Simulation summary

With DFT-PBEsol, we obtain for Bi substituting for Sn in Ba2Ir2SnSi (space group P4mm) (1 in 4) a near-Fermi-level density of states (DOS, window half-width ≈ 0.4 eV) of 0.612 states/eV per atom.

As measured, undoped ZnSe (wurtzite, P63mc) has a band gap of 2.8 eV (0 K, direct). With hybrid DFT (HSE06), we obtain for Te replacing Se in 2H-ZnSe (1 of 18 replaced) a calculated max. energy gap near E_F of 2.297 eV and a calculated occupied-unoccupied gap of 2.297 eV.

With DFT (LDA), we obtain for a (101̄0)-oriented film of Mg₅Bi (t_film ≈ 8 Å, surface ∥ parent {11-20}_hex, Al replacing the outermost Mg) a work function of 3.98 eV.

Calculations on a neutral Br interstitial in orthorhombic CsI₂Br (space group #62) (32 atoms per supercell) with DFT (r2SCAN) yield a largest displacement magnitude among host-lattice atoms of 0.433 angstrom.

Calculations on Sc2Hf2Pd9Pt3 (space group I4/mmm) with DFT (r2SCAN) yield a crystal density of 13.08 g/cm³, an average nearest-neighbor distance of 2.804 angstrom, a lattice constant a of 5.620 angstrom, a lattice constant c of 16.00 angstrom, an average distance from Pt to its 12 nearest neighbors of 2.813 angstrom and an average distance from Pd to its 12 nearest neighbors of 2.817 angstrom.

Calculations on a hexagonal La₃FeAl₃Si₂(101̄0) slab (space group #189) (film thickness 6.1 Å) with HISS yield a work function of 2.72 eV.

Calculations on the (100) surface of Sr2Cu2ZnO2S2 (space group I4/mmm) (7.9 Å film) with DFT (LDA) yield an ionization potential (IP) of 4.47 eV.

With r2SCAN+D3(BJ), we obtain for an isolated sheet of monoclinic IrSnSe₄ (space group #12) (layer number N = 1) a work function of 5.97 eV.

With hybrid DFT (HSE06), we obtain for the neutral Se vacancy in trigonal Sc₂Se (space group #164) (27 atoms per supercell) a near-Fermi-level density of states (DOS, window half-width ≈ 0.4 eV) of 0.894 states/eV per atom.

With DD-r2SCANH, we obtain for β-Al₂TiO₅ (space group #63) a calculated max. energy gap near E_F of 6.038 eV and a calculated occupied-unoccupied gap of 6.038 eV.

Calculations on Cu replacing Ti in B2 BeTi (1 of 32 replaced) with SOGGA11 (remark: doubtful) yield a substitutional energy of 0.85 eV.

With DFT (r2SCAN), we obtain for monoclinic YCuO₂ (space group #12) an atomic volume of 15.3 A^3/atom.

With hybrid DFT (HSE06), we obtain for an orthorhombic Pt₃Sb₂(010) slab (space group #72) (film thickness 11.0 Å) a calculated band gap of 0.00 eV.

Calculations on a tetragonal Sr₄PbSe₅(100) slab (space group #87) (film thickness 19.6 Å) with BEEF-vdW yield an electron affinity (EA) of 2.57 eV.

With hybrid DFT (HSE06), we obtain for a tetragonal La₄AgAl(110) slab (space group #123) (film thickness 10.9 Å) a calculated band gap of 0.00 eV.

Calculations on CsLiTeBr4Cl2 (space group C2) with AM05 (remark: doubtful) yield a reciprocal of the direction-averaged inverse hole effective mass of 5.929 m_0.